DFT results

compound & case & theory & remark & result \\
\hline
atomic O adlayer on N-terminated ε-TaN(10-11) & 1.12 nm² surface supercell & optB88-vdW//rev-vdW-DF2 & not checked against measurements; the surface itself rearranges; lies above a mixture of thinner and denser layers in rev-vdW-DF2; may be far too high, as forms that rebuild the surface were set aside & adsorbate formation energy averaged over the layer, 13.4 nm⁻², with the chemical potential set by O$_{2}$(g) -3.35 eV \\
I-covered θ-CuAl$_{2}$(001) surface with Al termination (atomic I adlayer) & 1.46 nm² surface supercell & rev-vdW-DF2 & not checked against measurements & adsorbate formation energy averaged over the layer, 6.2 nm⁻², with the chemical potential set by I2(g) -1.64 eV; adsorbate formation energy averaged over the layer, 6.8 nm⁻², with the chemical potential set by I2(g) -1.51 eV \\
CH$_{3}$CH(CH$_{3}$)O* adlayer on Si–Ti-terminated C54-TiSi$_{2}$(131) (cell axes a < b < c) & 1.11 nm² surface supercell & RPBE//rev-vdW-DF2 & not checked against measurements; a forced packing, past saturation & integral formation energy per adsorbate at 6.3 nm⁻² coverage, vs. CH$_{4}$(g), H$_{2}$O(g) and H$_{2}$(g) 3.19 eV \\
an adlayer of atomic F on Si/Ti-terminated Ti5Si3(0001) & 1.44 nm² cell & rev-vdW-DF2 & not checked against measurements & adsorbate formation energy averaged over the layer, 4.2 nm⁻², with the chemical potential set by F$_{2}$(g) -4.78 eV; adsorbate formation energy averaged over the layer, 6.3 nm⁻², with the chemical potential set by F$_{2}$(g) -4.53 eV; adsorbate formation energy averaged over the layer, 8.3 nm⁻², with the chemical potential set by F$_{2}$(g) -4.32 eV \\
O/Mo$_{5}$Si$_{3}$(110) adlayer system with atomic O on the Si termination & 1.01 nm² surface supercell & rev-vdW-DF2 & not checked against measurements & adsorbate formation energy averaged over the layer, 1.0 nm⁻², with the chemical potential set by O$_{2}$(g) -3.61 eV; adsorbate formation energy averaged over the layer, 4.0 nm⁻², with the chemical potential set by O$_{2}$(g) -3.55 eV; adsorbate formation energy averaged over the layer, 6.0 nm⁻², with the chemical potential set by O$_{2}$(g) -3.58 eV; adsorbate formation energy averaged over the layer, 8.0 nm⁻², with the chemical potential set by O$_{2}$(g) -3.55 eV; adsorbate formation energy averaged over the layer, 9.9 nm⁻², with the chemical potential set by O$_{2}$(g) -3.51 eV \\
adlayer of atomic F on Si-terminated MnP-type RhSi(011) (axes b < a < c) & 1.58 nm² surface supercell & r2SCAN+rVV10//rev-vdW-DF2 & not checked against measurements; the surface itself rearranges; at best metastable in rev-vdW-DF2; lies above a mixture of thinner and denser layers in rev-vdW-DF2; may be far too high, as forms that rebuild the surface were set aside & adsorbate formation energy averaged over the layer, 13.9 nm⁻², with the chemical potential set by F$_{2}$(g) -3.71 eV; adsorbate formation energy averaged over the layer, 15.2 nm⁻², with the chemical potential set by F$_{2}$(g) -3.64 eV \\
atomic hydrogen adsorbed as a layer on Ni(111) & 0.85 nm² surface supercell & optB88-vdW//rev-vdW-DF2 & not checked against measurements & adsorbate formation energy averaged over the layer, 1.2 nm⁻², with the chemical potential set by H$_{2}$(g) -0.49 eV; adsorbate formation energy averaged over the layer, 4.7 nm⁻², with the chemical potential set by H$_{2}$(g) -0.51 eV; adsorbate formation energy averaged over the layer, 7.1 nm⁻², with the chemical potential set by H$_{2}$(g) -0.51 eV; adsorbate formation energy averaged over the layer, 9.4 nm⁻², with the chemical potential set by H$_{2}$(g) -0.51 eV; adsorbate formation energy averaged over the layer, 11.8 nm⁻², with the chemical potential set by H$_{2}$(g) -0.50 eV; adsorbate formation energy averaged over the layer, 14.2 nm⁻², with the chemical potential set by H$_{2}$(g) -0.49 eV \\
CN adsorbate layer on the Si termination of ZrSi$_{2}$(021) (axis convention c < a < b) & 0.92 nm² surface supercell & r2SCAN+rVV10//rev-vdW-DF2 & not checked against measurements & integral formation energy per adsorbate at 1.1 nm⁻² coverage, vs. CH$_{4}$(g), NH$_{3}$(g) and H$_{2}$(g) 2.12 eV; integral formation energy per adsorbate at 3.3 nm⁻² coverage, vs. CH$_{4}$(g), NH$_{3}$(g) and H$_{2}$(g) 2.16 eV \\
adlayer of RuCp on Ru(0001) & 1.02 nm² surface supercell & rev-vdW-DF2 & not checked against measurements & mean energy of formation per adsorbate from Ru(s), CH$_{4}$(g) and H$_{2}$(g) at 1.0 per nm² 4.95 eV; mean energy of formation per adsorbate from Ru(s), CH$_{4}$(g) and H$_{2}$(g) at 2.0 per nm² 5.02 eV; mean energy of formation per adsorbate from Ru(s), CH$_{4}$(g) and H$_{2}$(g) at 2.9 per nm² 5.02 eV; mean energy of formation per adsorbate from Ru(s), CH$_{4}$(g) and H$_{2}$(g) at 3.9 per nm² 5.13 eV \\
CHC adsorbed on Rh(111) & 1.01 nm² surface supercell & r2SCAN+rVV10//rev-vdW-DF2 & the surface itself rearranges; the slab's lower magnetic state isn't used & average formation energy per adsorbed species at 4.0 per square nanometre, relative to CH$_{4}$ and H$_{2}$ in the gas phase 2.68 eV; average formation energy per adsorbed species at 5.0 per square nanometre, relative to CH$_{4}$ and H$_{2}$ in the gas phase 2.81 eV; average formation energy per adsorbed species at 6.0 per square nanometre, relative to CH$_{4}$ and H$_{2}$ in the gas phase 2.89 eV; average formation energy per adsorbed species at 7.0 per square nanometre, relative to CH$_{4}$ and H$_{2}$ in the gas phase 3.03 eV; average formation energy per adsorbed species at 7.9 per square nanometre, relative to CH$_{4}$ and H$_{2}$ in the gas phase 3.27 eV; average formation energy per adsorbed species at 8.9 per square nanometre, relative to CH$_{4}$ and H$_{2}$ in the gas phase 3.44 eV \\
atomic phosphorus adsorbed as a layer on Ir(111) & 1.03 nm² surface supercell & r2SCAN+rVV10//rev-vdW-DF2 & the surface itself rearranges; at best metastable in rev-vdW-DF2 & average formation energy per adsorbed species at 16.5 per square nanometre, relative to PH$_{3}$ and H$_{2}$ in the gas phase -0.93 eV \\
NH$_{2}$-covered Al-terminated γ-TiAl(110) & 1.37 nm² surface supercell & rev-vdW-DF2 & not checked against measurements; the surface itself rearranges; at best metastable in rev-vdW-DF2 & average formation energy per adsorbed species at 13.1 per square nanometre, relative to NH$_{3}$ and H$_{2}$ in the gas phase -0.56 eV; average formation energy per adsorbed species at 16.1 per square nanometre, relative to NH$_{3}$ and H$_{2}$ in the gas phase -0.35 eV \\
an adlayer of NH on Al-terminated Al3Ta(110) & 1.4 nm² cell & RPBE//rev-vdW-DF2 & not checked against measurements; the surface itself rearranges; lies above a mixture of thinner and denser layers in rev-vdW-DF2 & average formation energy per adsorbed species at 8.6 per square nanometre, relative to NH$_{3}$ and H$_{2}$ in the gas phase -0.17 eV \\
H adatom overlayer on Co/Si-terminated CoSi(100) & 1.17 nm² surface supercell & r2SCAN+rVV10//rev-vdW-DF2 & not checked against measurements; the slab's lower magnetic state isn't used & adsorbate formation energy averaged over the layer, 0.9 nm⁻², with the chemical potential set by H$_{2}$(g) -0.28 eV; adsorbate formation energy averaged over the layer, 7.7 nm⁻², with the chemical potential set by H$_{2}$(g) -0.35 eV; adsorbate formation energy averaged over the layer, 10.2 nm⁻², with the chemical potential set by H$_{2}$(g) -0.36 eV; adsorbate formation energy averaged over the layer, 12.8 nm⁻², with the chemical potential set by H$_{2}$(g) -0.31 eV; adsorbate formation energy averaged over the layer, 15.4 nm⁻², with the chemical potential set by H$_{2}$(g) -0.27 eV; adsorbate formation energy averaged over the layer, 17.9 nm⁻², with the chemical potential set by H$_{2}$(g) -0.24 eV \\
an adlayer of SiH on Si-terminated NiSi2(111) & 1.15 nm² cell & rev-vdW-DF2 & not checked against measurements; at best metastable in rev-vdW-DF2 & average formation energy per adsorbed species at 11.3 per square nanometre, relative to SiH$_{4}$ and H$_{2}$ in the gas phase -0.17 eV \\
an adlayer of N(CH3)2 on Al/Co-terminated CoAl(110) & 0.91 nm² cell & RPBE//rev-vdW-DF2 & not checked against measurements; the program warned about an electronic state & integral formation energy per adsorbate at 5.5 nm⁻² coverage, vs. CH$_{4}$(g), NH$_{3}$(g) and H$_{2}$(g) 3.24 eV \\
adlayer of acac on Si-terminated CoSi2(111) & 1.12 nm² cell, acac: acetylacetonate & rev-vdW-DF2 & not checked against measurements; the surface itself rearranges; the thin slab's top layer has slid & integral formation energy per adsorbate at 4.5 nm⁻² coverage, vs. CH$_{4}$(g), H$_{2}$O(g) and H$_{2}$(g) 4.82 eV; integral formation energy per adsorbate at 5.4 nm⁻² coverage, vs. CH$_{4}$(g), H$_{2}$O(g) and H$_{2}$(g) 5.12 eV \\
CN adlayer on the Si-terminated IrSi(011) surface (axes b < a < c) & 1.57 nm² surface supercell & optB88-vdW//rev-vdW-DF2 & not checked against measurements; the surface itself rearranges; at best metastable in rev-vdW-DF2; may be far too high, as forms that rebuild the surface were set aside & integral formation energy per adsorbate at 13.3 nm⁻² coverage, vs. CH$_{4}$(g), NH$_{3}$(g) and H$_{2}$(g) 3.23 eV \\
an adlayer of atomic Br on Si-terminated HfSi(210) (axes b < c < a) & 1.07 nm² cell & r2SCAN+rVV10//rev-vdW-DF2 & not checked against measurements & adsorbate formation energy averaged over the layer, 7.5 nm⁻², with the chemical potential set by Br$_{2}$(g) -2.00 eV; adsorbate formation energy averaged over the layer, 8.4 nm⁻², with the chemical potential set by Br$_{2}$(g) -1.86 eV; adsorbate formation energy averaged over the layer, 9.4 nm⁻², with the chemical potential set by Br$_{2}$(g) -1.69 eV \\
atomic silicon adsorbed as a layer on Cu(111) & 0.9 nm² surface supercell & r2SCAN+rVV10//rev-vdW-DF2 & lies above a mixture of thinner and denser layers in rev-vdW-DF2 & average formation energy per adsorbed species at 4.4 per square nanometre, relative to SiH$_{4}$ and H$_{2}$ in the gas phase -0.18 eV; average formation energy per adsorbed species at 6.7 per square nanometre, relative to SiH$_{4}$ and H$_{2}$ in the gas phase -0.22 eV; average formation energy per adsorbed species at 8.9 per square nanometre, relative to SiH$_{4}$ and H$_{2}$ in the gas phase -0.29 eV; average formation energy per adsorbed species at 11.1 per square nanometre, relative to SiH$_{4}$ and H$_{2}$ in the gas phase -0.36 eV \\
layer of adsorbed NH on Si-terminated TiSi(210) (lattice parameters b < c < a) & 0.97 nm² surface supercell & RPBE//rev-vdW-DF2 & not checked against measurements; the surface itself rearranges & average formation energy per adsorbed species at 14.4 per square nanometre, relative to NH$_{3}$ and H$_{2}$ in the gas phase 0.17 eV; average formation energy per adsorbed species at 16.4 per square nanometre, relative to NH$_{3}$ and H$_{2}$ in the gas phase 0.25 eV; average formation energy per adsorbed species at 18.5 per square nanometre, relative to NH$_{3}$ and H$_{2}$ in the gas phase 0.50 eV \\
CH$_{3}$C adlayer on the Si-terminated WSi$_{2}$(112) surface (tetragonal phase) & 1.24 nm² surface supercell & r2SCAN+rVV10//rev-vdW-DF2 & not checked against measurements & average formation energy per adsorbed species at 0.8 per square nanometre, relative to CH$_{4}$ and H$_{2}$ in the gas phase 1.51 eV; average formation energy per adsorbed species at 3.2 per square nanometre, relative to CH$_{4}$ and H$_{2}$ in the gas phase 1.58 eV; average formation energy per adsorbed species at 4.8 per square nanometre, relative to CH$_{4}$ and H$_{2}$ in the gas phase 1.78 eV \\
layer of Br adatoms on the Si-terminated (112) surface of tetragonal MoSi$_{2}$ & 1.24 nm² surface supercell & rev-vdW-DF2 & not checked against measurements; the surface itself rearranges; may be far too high, as forms that rebuild the surface were set aside & adsorbate formation energy averaged over the layer, 10.5 nm⁻², with the chemical potential set by Br$_{2}$(g) -1.17 eV \\
Ni/Si-terminated NiSi(010) surface with an adsorbed SiH$_{3}$ layer (lattice constants b < a < c) & 1.16 nm² surface supercell & rev-vdW-DF2 & not checked against measurements; the surface itself rearranges; at best metastable in rev-vdW-DF2 & average formation energy per adsorbed species at 8.7 per square nanometre, relative to SiH$_{4}$ and H$_{2}$ in the gas phase -0.35 eV \\